compound  system  method  remark  result
clean Mo(110) surface  reaction MoO2Cl2 → MoOCl2* + O* at a full inhibitor layer of butanal (bound by butanal → C4H7O* + ½ H2; 5.9 per nm²), less one molecule per cell,, lateral cell area 1.54 nm², under 10 Pa of gas  transition-state theory on r²SCAN+rVV10  not checked against measurements; a higher saddle may lie on the way; the inhibitors move aside, over an unknown barrier; with estimated vibrations  log10(k_rev/s⁻¹) at 400 °C 7.9; log10 of the fraction of impinging molecules that react at 400 °C 0.0
clean W(110) surface  reaction Hf(NMe2)4 → C8H23HfN4* + H* (by C-H scission; Hf(NMe2)4 = tetrakis(dimethylamido)hafnium) at a full inhibitor layer of (diethylamino)trimethylsilane (bound by SiMe3(NEt2) → SiC7H18N* + ½ H2; 2.0 per nm²), lateral cell area 1.48 nm², under 10 Pa of gas  transition-state theory on rev-vdW-DF2//r²SCAN+rVV10  not checked against measurements; an unconfirmed saddle; the inhibitors move aside, over an unknown barrier; with estimated vibrations  log10(k_rev/s⁻¹) at 250 °C 6.4; log10 of the fraction of impinging molecules that react at 250 °C -17.7
amorphous HfO2 with 6.7 OH/nm²  reaction O-H* + HfCp(NMe2)3 → O-Hf(C5H5)(NMe2)2* + HNMe2 (HfCp(NMe2)3 = (cyclopentadienyl)tris(dimethylamido)hafnium) at a full inhibitor layer of aniline (bound by aniline + OH* → C6H6N* + H2O; 4.2 per nm²), lateral cell area 1.19 nm², under 10 Pa of gas  transition-state theory on ωB97M-V//r²SCAN+rVV10  not checked against measurements; a spectator ligand has slipped on or left its metal; a surface atom is drawn up, over an unknown barrier; an unconfirmed saddle; one patch of a glass that a learned potential made; with estimated vibrations  log10(k_rev/s⁻¹) at 250 °C 8.5
bare TiN(100) surface  reaction MoOCl4 → MoOCl3* + Cl* at a full inhibitor layer of ethanol (bound by EtOH → C2H5O* + ½ H2; 6.7 per nm²), lateral cell area 1.78 nm², under 10 Pa of gas  transition-state theory on rev-vdW-DF2//r²SCAN+rVV10  not checked against measurements; a product has no bond to the surface, and might desorb; each molecule is taken to wait as the bound ion; with estimated vibrations  log10(k_rev/s⁻¹) at 400 °C 7.9
bare Cu(111)  reaction [C6H4S]H* + RuO4 → [C6H4S]ORuO2(OH)* at a full inhibitor layer of benzenethiol (bound by PhSH → C6H5S* + ½ H2; 5.4 per nm²), 1.48 nm² cell, gas at 10 Pa  transition-state theory on optB88-vdW//r²SCAN+rVV10  not checked against measurements; with estimated vibrations  log10(k_rev/s⁻¹) at 250 °C -1.7; log10 of the fraction of impinging molecules that react at 250 °C -4.4
clean Ru(0001) surface  reaction Hf(NMe2)4 → C8H23HfN4* + H* (by C-H scission; Hf(NMe2)4 = tetrakis(dimethylamido)hafnium) at a full inhibitor layer of isopropanol (bound by iPrOH → C3H7O* + ½ H2; 3.8 per nm²), less one molecule per cell,, lateral cell area 1.57 nm², under 10 Pa of gas  transition-state theory on r²SCAN+rVV10  not checked against measurements; no path to this product was searched; the inhibitors move aside, over an unknown barrier; with estimated vibrations  log10(k_rev/s⁻¹) at 250 °C 0.3